When As on Si's site next to As on Si's site in diamond cubic Si (Fd-3m) (in its lowest form at each charge) is calculated with hybrid DFT (HSE06) (remark: the pair may not be bound), the transition level above the valence band top at a hydrostatic volume change of -1.5% (+1/0) is 0.832 eV, the transition level above the valence band top at a hydrostatic volume change of +1.5% (+1/0) is 0.847 eV, the transition level above the valence band top at -2% biaxial strain in the (001) plane in the most favourable orientation (+1/0) is 0.733 eV, the transition level above the valence band top at +2% biaxial strain in the (001) plane in the most favourable orientation (+1/0) is 0.685 eV, the transition level above the valence band top at -1% strain under uniaxial stress along [110] in the most favourable orientation (+1/0) is 0.763 eV and the transition level above the valence band top at +1% strain under uniaxial stress along [110] in the most favourable orientation (+1/0) is 0.807 eV.
We ran hybrid DFT (HSE06) on the B_{Si}-O_{i} complex in 4H-SiC (in its lowest form at each charge) (remark: not checked against measurements) and found that its transition level above the valence band top at a hydrostatic volume change of -1.5% (0/-1) is 0.935 eV, its transition level above the valence band top at a hydrostatic volume change of +1.5% (0/-1) is 1.044 eV, its transition level above the valence band top at -2% biaxial strain in the (001) plane (0/-1) is 0.950 eV, its transition level above the valence band top at +2% biaxial strain in the (001) plane (0/-1) is 0.848 eV, its transition level above the valence band top at -1% strain under uniaxial stress along [100] in the most favourable orientation (0/-1) is 0.935 eV and its transition level above the valence band top at +1% strain under uniaxial stress along [100] in the most favourable orientation (0/-1) is 0.953 eV.
When Re on Hf's site in monoclinic HfO2 (P21/c) (in its lowest form at each charge) is calculated with hybrid DFT (HSE06) (remark: the supercell may bias an open shell's anisotropy; not checked against measurements), the transition level above the valence band top at a hydrostatic volume change of -1.5% (+1/0) is 3.056 eV, the transition level above the valence band top at a hydrostatic volume change of +1.5% (+1/0) is 2.866 eV, the transition level above the valence band top at -2% biaxial strain in the (001) plane (+1/0) is 3.067 eV, the transition level above the valence band top at +2% biaxial strain in the (001) plane (+1/0) is 2.906 eV, the transition level above the valence band top at -1% strain under uniaxial stress along [100] (+1/0) is 3.014 eV and the transition level above the valence band top at +1% strain under uniaxial stress along [100] (+1/0) is 2.893 eV.
We ran hybrid DFT (HSE06) on Hf on In's site next to a vacancy of In in InGaZnO4 (P2/m) (with its cations ordered, in its lowest form at each charge) (remark: the supercell may bias an open shell's anisotropy; not checked against measurements) and found that its transition level above the valence band top at a hydrostatic volume change of -1.5% (-1/-2) is 1.258 eV, its transition level above the valence band top at a hydrostatic volume change of +1.5% (-1/-2) is 1.293 eV, its transition level above the valence band top at -2% biaxial strain in the (001) plane (-1/-2) is 1.331 eV, its transition level above the valence band top at +2% biaxial strain in the (001) plane (-1/-2) is 1.207 eV, its transition level above the valence band top at -1% strain under uniaxial stress along [100] (-1/-2) is 1.289 eV and its transition level above the valence band top at +1% strain under uniaxial stress along [100] (-1/-2) is 1.260 eV.
We ran hybrid DFT (HSE06) on the point defect Nb_{Si} in alpha-quartz SiO2 (in its lowest form at each charge) (remark: the supercell may bias an open shell's anisotropy; not checked against measurements) and found that its transition level above the valence band top at a hydrostatic volume change of -1.5% (+1/0) is 4.699 eV, its transition level above the valence band top at a hydrostatic volume change of +1.5% (+1/0) is 4.675 eV, its transition level above the valence band top at -2% biaxial strain in the (001) plane (+1/0) is 4.676 eV, its transition level above the valence band top at +2% biaxial strain in the (001) plane (+1/0) is 4.694 eV, its transition level above the valence band top at -1% strain under uniaxial stress along [100] in the most favourable orientation (+1/0) is 4.692 eV and its transition level above the valence band top at +1% strain under uniaxial stress along [100] in the most favourable orientation (+1/0) is 4.684 eV.
When the point defect Mg_{Ga} in wurtzite GaN (in its lowest form at each charge) is calculated with hybrid DFT (HSE06) (remark: unreliable, as a carrier is only weakly bound; not checked against measurements), the transition level above the valence band top at a hydrostatic volume change of -1.5% (0/-1) is 0.221 eV, the transition level above the valence band top at a hydrostatic volume change of +1.5% (0/-1) is 0.213 eV, the transition level above the valence band top at -2% biaxial strain in the (001) plane (0/-1) is 0.227 eV, the transition level above the valence band top at +2% biaxial strain in the (001) plane (0/-1) is 0.197 eV, the transition level above the valence band top at -1% strain under uniaxial stress along [100] in the most favourable orientation (0/-1) is 0.219 eV and the transition level above the valence band top at +1% strain under uniaxial stress along [100] in the most favourable orientation (0/-1) is 0.214 eV.
When the B_{Al}-O_{N} complex in w-AlN (in its lowest form at each charge) is calculated with hybrid DFT (HSE06) (remark: not checked against measurements), the transition level above the valence band top at a hydrostatic volume change of -1.5% (+1/0) is 4.767 eV, the transition level above the valence band top at a hydrostatic volume change of +1.5% (+1/0) is 4.706 eV, the transition level above the valence band top at -2% biaxial strain in the (001) plane (+1/0) is 4.906 eV, the transition level above the valence band top at +2% biaxial strain in the (001) plane (+1/0) is 4.552 eV, the transition level above the valence band top at -1% strain under uniaxial stress along [100] in the most favourable orientation (+1/0) is 4.765 eV and the transition level above the valence band top at +1% strain under uniaxial stress along [100] in the most favourable orientation (+1/0) is 4.698 eV.
We ran hybrid DFT (HSE06) on the F_{O}-V_{Ga} complex in β-Ga2O3 (in its lowest form at each charge) (remark: the supercell may bias an open shell's anisotropy; not checked against measurements) and found that its transition level above the valence band top at a hydrostatic volume change of -1.5% (-1/-2) is 2.089 eV, its transition level above the valence band top at a hydrostatic volume change of +1.5% (-1/-2) is 2.001 eV, its transition level above the valence band top at -2% biaxial strain in the (001) plane (-1/-2) is 2.001 eV, its transition level above the valence band top at +2% biaxial strain in the (001) plane (-1/-2) is 1.913 eV, its transition level above the valence band top at -1% strain under uniaxial stress along [100] (-1/-2) is 2.102 eV and its transition level above the valence band top at +1% strain under uniaxial stress along [100] (-1/-2) is 1.982 eV.
When the point defect Co_{B} in cubic BN (in its lowest form at each charge) is calculated with hybrid DFT (HSE06) (remark: the spin is unsure; not checked against measurements), the transition level above the valence band top at a hydrostatic volume change of -1.5% (0/-1) is 2.209 eV, the transition level above the valence band top at a hydrostatic volume change of +1.5% (0/-1) is 2.102 eV, the transition level above the valence band top at -2% biaxial strain in the (001) plane in the most favourable orientation (0/-1) is 2.250 eV, the transition level above the valence band top at +2% biaxial strain in the (001) plane in the most favourable orientation (0/-1) is 2.033 eV, the transition level above the valence band top at -1% strain under uniaxial stress along [110] in the most favourable orientation (0/-1) is 2.185 eV and the transition level above the valence band top at +1% strain under uniaxial stress along [110] in the most favourable orientation (0/-1) is 2.127 eV.
We ran hybrid DFT (HSE06) on the point defect Fe_{Ti} in anatase TiO2 (I41/amd, tetragonal) (in its lowest form at each charge) (remark: the supercell may bias an open shell's anisotropy; not checked against measurements) and found that its transition level above the valence band top at a hydrostatic volume change of -1.5% (0/-1) is 1.187 eV and its transition level above the valence band top at -1% strain under uniaxial stress along [100] (0/-1) is 1.156 eV.
When F on O's site next to a vacancy of O in HfZrO4 (Pc) (an ordered alloy, in its lowest form at each charge) is calculated with hybrid DFT (HSE06) (remark: the supercell may bias an open shell's anisotropy; not checked against measurements), the transition level above the valence band top at a hydrostatic volume change of -1.5% (+1/0) is 4.980 eV, the transition level above the valence band top at a hydrostatic volume change of +1.5% (+1/0) is 4.931 eV, the transition level above the valence band top at -2% biaxial strain in the (001) plane (+1/0) is 4.946 eV, the transition level above the valence band top at +2% biaxial strain in the (001) plane (+1/0) is 4.969 eV, the transition level above the valence band top at -1% strain under uniaxial stress along [100] (+1/0) is 4.919 eV and the transition level above the valence band top at +1% strain under uniaxial stress along [100] (+1/0) is 4.983 eV.
We ran hybrid DFT (HSE06) on the point defect Li_{Al} in sapphire (Al2O3) (in its lowest form at each charge) (remark: the supercell may bias an open shell's anisotropy; not checked against measurements) and found that its transition level above the valence band top at a hydrostatic volume change of -1.5% (0/-1) is 1.197 eV, its transition level above the valence band top at a hydrostatic volume change of +1.5% (0/-1) is 1.186 eV, its transition level above the valence band top at -2% biaxial strain in the (001) plane (0/-1) is 1.035 eV, its transition level above the valence band top at +2% biaxial strain in the (001) plane (0/-1) is 1.135 eV, its transition level above the valence band top at -1% strain under uniaxial stress along [100] in the most favourable orientation (0/-1) is 1.199 eV and its transition level above the valence band top at +1% strain under uniaxial stress along [100] in the most favourable orientation (0/-1) is 1.210 eV.